Simulation summary

When Cu(001)/TiSi-terminated Ti₅Si₃(101̄1) (Mn5Si3 type) is calculated with r2SCAN+rVV10, the work of separation is 3.29 J/m², the work of adhesion (at most twice the metal's surface energy) is 3.29 J/m², the contact angle is 51 degrees and the spacing is 0.90 Å. When H as an interstitial at the interface of Pd(001) on GaAs(001) (1.56×10¹⁴ per cm²) is calculated with r2SCAN (remark: an idealized interface; this method failed its lab check on Si and Ge), the segregation energy (from the interior of GaAs) is -2.17 eV, the segregation energy (from the interior of Pd) is -0.18 eV, the partition energy (inside Pd less inside GaAs) is -1.99 eV and the shift of the electron barrier (doped less clean) is 0.00 eV. We ran r2SCAN+rVV10 on V(110)/ZrO₂(110) (polar orthorhombic hafnia structure) (remark: this method failed a lab check: a work of adhesion's change between two substrates) and found that its work of separation is 2.53 J/m², its work of adhesion (at most twice the metal's surface energy) is 2.53 J/m² and its contact angle is 98 degrees. We ran HSE06 + spin-orbit coupling on the AlSb₀.₆₈₇₅As₀.₃₁₂₅–Al₀.₈₇₅In₀.₁₂₅As heterointerface grown on InP(001) and found that its electron barrier from the first layer into the second is -0.204 eV, its hole barrier from the first layer into the second is 0.559 eV, its computed first layer's gap is 1.324 eV and its computed second layer's gap is 1.679 eV. When hexagonal C(0001) on cubic HfO₂(111) is calculated with r2SCAN+rVV10 (remark: this method failed a lab check: work of separation), the work of separation is 0.40 J/m². We ran r2SCAN on a Hf₃Ta electrode on Al₂O₃ (remark: a learned potential made the glass; this method failed a lab check: effective work function on HfO₂) and found that its effective work function is 3.585 eV. When a largely disordered IrLu electrode on HfO₂, with 7 O/nm² at the interface is calculated with r2SCAN (remark: a learned potential made the glass; this method failed its lab check), the effective work function is 4.029 eV. When a crystalline Nb₃Ru electrode on HfO₂, with 2 O/nm² at the interface is calculated with r2SCAN with HSE06 band edges (remark: a learned potential made the glass; doubtful), the hole barrier is 3.855 eV. When the B2 TbMg(100)/cubic ZnSe(100) contact is calculated with r2SCAN+rVV10 with HSE06 band edges (remark: this method failed a lab check: a barrier's change between two metals on one substrate; 4f levels left out), the electron barrier is 0.76 eV and the hole barrier is 1.58 eV. We ran r2SCAN+rVV10 with HSE06 band edges on rhombohedral Ga₂O₃(011̄2)/rhombohedral MgPdF₆(011̄2) and found that its valence offset (film less substrate) is 1.03 eV and its conduction offset (film less substrate) is 1.43 eV. When In(101)/C(111) (diamond structure) is calculated with r2SCAN+rVV10 (remark: this method failed its lab check), the work of separation is 0.63 J/m², the work of adhesion (at most twice the metal's surface energy) is 0.63 J/m² and the contact angle is 78 degrees. As measured, In on C (graphite) has a work of adhesion of 0.105 J/m² (liquid metal, contact angle). We ran r2SCAN on Cr on O-terminated diamond(111) and found that its interface energy is -4.47 J/m². When orthorhombic SrSn(010) on cubic Sc₂O₃(110) is calculated with r2SCAN+rVV10 (remark: this method failed a lab check: work of separation), the work of separation is 1.16 J/m². When Sn in place of Si at the interface of NiSi(100) on Si(111) (1.3×10¹⁴ per cm²) is calculated with HSE06 (remark: the contact is strongly strained; an idealized interface; the same calculation in r2SCAN failed its lab check), the energy relative to the main interface site (in place of Si, in the interior of Si) is 0.21 eV, the energy relative to the main interface site (in place of Si, in the third atomic layer of Si) is 0.06 eV, the energy relative to the main interface site (in place of Si, in the second atomic layer of Si) is 0.00 eV and the energy relative to the main interface site (in place of Si, in the interior of NiSi) is 0.58 eV. When tetragonal SrS₂(112) on sulvanite-type Cu₃TaTe₄(110) is calculated with r2SCAN+rVV10, the work of separation is 0.88 J/m², the shortest distance across is 2.33 Å and the interface dipole is -0.86 eV. We ran r2SCAN with HSE06 band edges on crystalline Mo3Ta on amorphous HfSiO4 with 4.5 O/nm² between them (remark: a learned potential made the glass; doubtful) and found that its hole barrier is 4.142 eV. We ran r2SCAN+rVV10 on orthorhombic ZrGe₂(010) on α-SrTa₂O₆(001) (remark: this method failed a lab check: work of separation) and found that its work of separation is 1.61 J/m². When Ni₂Si on Si(110), with Zr segregated at the interface is calculated with r2SCAN with HSE06 band edges (remark: this method failed its lab check), the electron barrier is 0.42 eV and the hole barrier is 0.70 eV. We ran r2SCAN+rVV10 on hexagonal Ta₄AlC₃(0001) on cubic SrTiO₃(100) and found that its shortest distance across is 2.12 Å and its interface dipole is 1.00 eV. When B2 HoRh(110) on cubic Cu₃TaSe₄(110) is calculated with r2SCAN+rVV10, the shortest distance across is 2.50 Å and the interface dipole is 0.10 eV. We ran r2SCAN+rVV10 on rhombohedral GeTe(112̄0) on rhombohedral RbErO₂(101̄4) and found that its work of separation is 0.57 J/m², its shortest distance across is 1.80 Å and its interface dipole is 2.29 eV. When tetragonal Sr₃SiO₅(101) on monoclinic V₂O₅(001) is calculated with r2SCAN+rVV10, the work of separation is 1.07 J/m², the shortest distance across is 1.64 Å and the interface dipole is -2.41 eV. When the single-layer PbI₂/Ag(100) interface is calculated with r2SCAN+rVV10 with HSE06 band edges (remark: this method failed a lab check: a barrier's change between two contacts, against spectra), the hole barrier is 2.848 eV. We ran r2SCAN+rVV10 on tetragonal AlInP₂(112) [zincblende (110)] on tetragonal InGaP₂(112) [zincblende (110)], fit 2 and found that its work of separation is 1.93 J/m², its shortest distance across is 2.37 Å and its interface dipole is -0.02 eV. We ran r2SCAN+rVV10 with HSE06 band edges on orthorhombic LaInO₃(100)/tetragonal SnO₂(100) and found that its valence offset (film less substrate) is 0.12 eV and its conduction offset (film less substrate) is 1.62 eV. We ran r2SCAN+rVV10 on perovskite LaLuO₃(100) on fcc Au(110) (remark: this method missed its lab check) and found that its static permittivity of the film's bulk crystal along the normal is 25.0 and its electronic permittivity of the film's bulk crystal along the normal is 4.44. We ran r2SCAN+rVV10 with HSE06 band edges on monoclinic BeP₂(111̄)/cubic HfO₂(111) and found that its valence offset (film less substrate) is 3.11 eV and its conduction offset (film less substrate) is -0.78 eV. When β-Mn-type Mo₃Al₂C(110) on cubic CdS(110) is calculated with r2SCAN+rVV10, the shortest distance across is 2.29 Å and the interface dipole is -0.16 eV. We ran r2SCAN+rVV10 on fluorite ThO₂(110) on rhombohedral CdCN₂(112̄0) and found that its work of separation is 1.02 J/m², its shortest distance across is 2.20 Å and its interface dipole is -1.18 eV. We ran r2SCAN with hybrid band edges on GaN covered by La₀.₇B₀.₃O₁.₅ (remark: a learned potential made the glass) and found that its hole barrier is 0.795 eV. We ran r2SCAN+rVV10 on cubic CuCl(110)/tetragonal ZnGeP₂(110) (remark: this method missed its lab check) and found that its valence offset (film less substrate) is 0.50 eV and its conduction offset (film less substrate) is 0.00 eV. We ran r2SCAN+rVV10 on W(110) on C(111) (diamond structure) (remark: this method failed its lab check) and found that its work of separation is 2.87 J/m², its work of adhesion (at most twice the metal's surface energy) is 2.87 J/m² and its contact angle is 105 degrees. In experiments on W on C (graphite), the work of adhesion is 0.014 J/m² (in dry N2, not clean surfaces in vacuum; DMT contact model, AFM colloidal probe pull-off).